Calculated properties

According to DD-PBE0 on HSE06 geometries, a beryllium dopant on a boron site complexed with a carbon dopant on a nitrogen site (Be_B–C_N) in h-BN (at the measured lattice, charge +1, spin 1/2, about Cs symmetry, nucleus: B with 3 N at 1.44 to 1.46 Å, 1.46 Å from the atom with the most spin, mean of 2 alike, the lower in isotropic coupling's size of 2 such) has an isotropic component of the boron-11 hyperfine interaction of -11.2 MHz, a dipolar hyperfine coupling T of ¹¹B (A∥ = a_iso + 2T) of 2.92 MHz, a nuclear quadrupole coupling constant of ¹¹B of 3.77 MHz and a ∫(ρ↑ − ρ↓) dV over the atom's Voronoi cell of 0.004 electrons.